DFT results

- reaction Mo(CH2CHCH2)Cp(CO)* → Mo(CH2CHCH2)(Cp)* + CO* on Mo(111): harmonic transition-state theory on RPBE//rev-vdW-DF2 (remark: a lower minimum than the products' lies just after the saddle) log10 of the backward rate constant in s⁻¹ (300 °C, per site at unit coverages) 8.1
- amorphous In-Ga-Zn oxide (In:Ga:Zn = 2:2:1), O atom (bonded to 2 In and 1 Ga; 2.71 Å from the defect) at interstitial H (charge -1; as H on metal; nearest metals In at 1.8 Å, In at 2.1 Å, Ga at 3.3 Å, Zn at 3.4 Å and In at 3.6 Å): DFT-r2SCAN (remark: such values missed their lab check; a learned potential made the glass; usually not the lowest form at this charge) quadrupole coupling C_Q of ¹⁷O 5.16 MHz, field-gradient asymmetry η 0.46
- bare bixbyite In2O3(111), etch step CF4(g) → CF3 (on 1 O) + F (on 2 In) (CF4 breaking its C-F bond), 1.78 nm² cell: transition-state theory on HSE06-D3(BJ)//r2SCAN+rVV10 (remark: not checked against measurements) log10 of the rate of crossing the barrier in s⁻¹ (from the gas at 1 Torr, per free site, 25 °C) -34.1, log10 of the rate of crossing the barrier in s⁻¹ (from the gas at 1 Torr, per free site, 250 °C) -18.4, log10 of the rate of crossing the barrier in s⁻¹ (from the gas at 1 Torr, per free site, 600 °C) -9.9, log10 of the rate constant of crossing the barrier in s⁻¹ (from the adsorbed state, 25 °C) -27.4, log10 of the rate constant of crossing the barrier in s⁻¹ (from the adsorbed state, 250 °C) -10.5
- IrF$_6$(s), molecular crystal in the Pnma structure, primitive cell containing 4 formula units: r2SCAN+rVV10//rev-vdW-DF2 (remark: the same calculation in rev-vdW-DF2 missed its lab check on differences between like compounds; melting and decomposition are ignored) log10 of the vapor pressure in Pa (-150 °C) -8.8, log10 of the vapor pressure in Pa (-100 °C) -2.4, log10 of the vapor pressure in Pa (-50 °C) 1.1, log10 of the vapor pressure in Pa (25 °C) 4.1, sublimation temperature at a vapor pressure of 1 Torr 244 K
- an isolated pair of neutral H and Zn atoms, lowest electronic state found, head-on collision, by centre-of-mass energy: scalar-relativistic MP2 (remark: not checked against measurements) distance of closest approach (at 1000 eV) 0.1608 Å, distance of closest approach (at 3000 eV) 0.0813 Å
- β-N$_4$Si$_3$, substitutional vanadium on the Si site, spin magnetic moments of 0 and 1 μB in charge states +1 and 0, respectively: HISS (remark: such barriers missed their lab check, and real ones can be far lower) classical capture barrier from the configuration-coordinate curves (hole capture at charge 0) 0.05 eV, Marcus capture barrier (hole capture at charge 0) 0.04 eV
- rhombohedral AlLaO$_3$, Ti$_{i}$ center: r2SCAN with HSE06 band edges (remark: a lower state may be missing; such peaks were too low in GaN) emission peak if radiative (hole capture at charge +2) 2.18 eV
- Si–N bond cleavage in Si(NHSiH$_3$)$_2$(OH)-NHSiH$_3$ (silicon nitride cluster model) via acid hydrolysis with aqueous H$_3$O⁺, explicit solvation by 3 further H2O, 1 mol dm⁻³ etchant, by an associative mechanism: ωB97M-V/SMD//B3LYP-D4 (remark: this method missed its lab check; ωB97M-V's Si-N barriers are far below those from measured etch rates) gas-phase electronic part of the Gibbs energy barrier at 25 °C -69.2 kJ/mol, continuum solvation part of the Gibbs energy barrier at 25 °C 39.2 kJ/mol, zero-point part of the Gibbs energy barrier at 25 °C 18.8 kJ/mol, thermal enthalpy part of the Gibbs energy barrier at 25 °C -3.7 kJ/mol, entropic (-TΔS) part of the Gibbs energy barrier at 25 °C 62.3 kJ/mol
- gaseous TaClBr3⁻, triplet, anion of: tribromochlorotantalum: ωB97X-D3(BJ) Hirshfeld charge on the Ta atom 0.26 e, Hirshfeld charge on the Cl atom -0.31 e, Hirshfeld charge on each Br atom -0.32 e, Hirshfeld spin population on the Ta atom 1.57, Hirshfeld spin population on the Cl atom 0.10, Hirshfeld spin population on each Br atom 0.11
- amorphous carbon hydrogenated to 36 at.% H (model composition C$_{96}$H$_{54}$), one NH3 molecule, min.-energy site, 1 cell, d(center–nearest atom) = 2.31 Å in pristine glass, min. contact d(H···H) = 2.04 Å: r2SCAN on r2SCAN+rVV10 geometries (remark: not checked against measurements; the glass is a bond-switching model; for the intact gas, which may also react with the glass) solution energy (from the free gas, negative if bound) -0.11 eV
- InGaZnO$_4$ glass, reaction In-O + H2O → In-OH + H-O of one molecule with one In-O bond, for one 2.13 Å bond chosen for a low-energy transition state, attacked In bonded to 5 O, leaving O bonded to 1 Ga and 2 In at 94° and 120° to that bond: r2SCAN on r2SCAN+rVV10 geometries (remark: the same calculation in r2SCAN+rVV10 missed its lab check on reaction energies; a learned potential made the glass; other bonds change too; the search is unsure in glasses with a metal; the attacked bond doesn't fully break) reaction energy (from the free gas and the empty glass, negative if favourable) 0.13 eV
- SiHMe3 adsorbed on 4H-SiC(0001), with one H on each top Si atom, coverage 1.02 per nm², intact: HSE06-D3//r2SCAN+rVV10 (remark: not checked against measurements) adsorption energy (negative if bound) -0.37 eV
- calcium-doped ZrO$_2$ in the polar Pca2_1 phase, Ca on 3.12% of cation sites with compensating V_O on 1.56% of O sites, (001) thin film under +3% epitaxial strain, equal biaxial, one Zr$_{31}$CaO$_{63}$ SQS supercell, single-domain, Cartesian 1 along the longest lattice vector of the polar cell, 3 along +P with fluorite as the zero of polarization: r2SCAN+rVV10 clamped-ion piezoelectric constant e33 0.53 C/m², internal-strain part of the piezoelectric constant e33 -2.95 C/m², clamped-ion elastic constant C33 387 GPa
- amorphous In-Ga-Zn oxide (In:Ga:Zn = 3:2:1), In atom (bonded to 5 O; 3.71 Å from the defect) at an O vacancy (charge 0; the missing O was bonded to 2 In and 1 Ga; nearest metals In at 1.7 Å, In at 1.8 Å, Ga at 2.4 Å, In at 3.0 Å and Ga at 3.4 Å): HSE06 on r2SCAN geometries (remark: such values missed their lab check, which had only other elements; a learned potential made the glass) quadrupole coupling C_Q of ¹¹⁵In -298 MHz
- Pt(MeCp)Me3 adsorbed on fluorinated monoclinic HfO2(001), with 7.6 bridging F per nm², adsorbed without dissociation, 0.95/nm²: r2SCAN+rVV10 (remark: one of several forms of this termination; the surface is metastable, as it has a lower form) net Bader charge on the adsorbate 0.11 e, vacuum level shift on adsorption -0.63 eV
- a shorted capacitor of polar (Pca21) Hf0.5Zr0.5O2 (001) between V-ended VN(111) electrodes, 8 cation planes thick, ordered alloy, rock-salt VN strained to fit the film, abrupt single-domain model, polarization counted from cubic fluorite: HSE06 band edges on the r2SCAN+rVV10 line-up (remark: this method missed its lab check) electron barrier (interface that the polarization points away from) 1.68 eV, electron barrier (interface that the polarization points toward) 2.00 eV, hole barrier (interface that the polarization points away from) 4.09 eV, hole barrier (interface that the polarization points toward) 3.78 eV